DFT results

* GaCrV2O6 (space group R3): HSE06 largest site-resolved magnetic moment 2.44 Bohr magnetons, saturation magnetization 0.00 T, energy by which FM order is favored over the best competing order -12 meV per magnetic atom
* Os4 Sc2 W1 Zr1(112) slab (space group P4/mmm, no. 123): r²SCAN specific surface energy 2.67 J/m^2
* AgHg2InS4 (space group I-42m), (101) surface: r²SCAN specific surface energy 0.29 J/m^2
* Ca8 Cu7 F32 Pb1 (space group Cmmm, no. 65): HSE06 calculated bandgap 4.14 eV
* Fr1 Sm63 (space group Fm-3m, no. 225): PBEsol average volume per atom 32.0 Å³/atom
* Ni3 Zn1 (space group Pm-3m, no. 221): r²SCAN mass per unit volume 9.10 g cm⁻³, E_coh 3.96 eV atom⁻¹, electronic density of states at the Fermi level N(E_F) 0.622 per eV per atom
* Mg2RhCuSb2 (space group I-42d): r²SCAN+rVV10 mass per unit volume 6.49 g cm⁻³, energy relative to competing phases 7 meV/atom, E_coh 3.65 eV atom⁻¹, electronic density of states at the Fermi level N(E_F) 0.39 per eV per atom
* Bi1 Na2 Te2 Y2(0001) slab (space group P-3m1, no. 164): r²SCAN+rVV10 E_vac − E_F 2.62 eV
* Nb1 O6 Re1 (space group P21, no. 4): r²SCAN+rVV10 calculated bandgap 1.79 eV
* Ac1 B6 C3 La2 Ni6(100) slab (space group Immm, no. 71), no spin: r²SCAN specific surface energy 1.62 J/m^2
* Co4 Ga3 Ge1 (space group R-3m, no. 166): r²SCAN shear modulus G 82 GPa, Young's modulus 215 GPa
* TiSi15C16 (space group P3m1): r²SCAN bulk modulus K 222 GPa
* K2BeSiH6 (space group P3m1): r²SCAN mass per unit volume 1.22 g cm⁻³, energy relative to competing phases 49 meV/atom, E_coh 2.64 eV atom⁻¹
* O4 Sc1 V1 (space group P-1, no. 2): r²SCAN magnetic moment 0.00 μ_B/atom
* Bi1 S6 Sc2 Y1 (space group R3, no. 146): r²SCAN ΔH_f -1.77 eV atom⁻¹
* B2 Ba1 O4 (space group Pbcn, no. 60): r²SCAN+rVV10 bulk modulus K 68 GPa [expt.: B2 Ba1 O4 (phase not stated): bulk modulus = 60.6 GPa]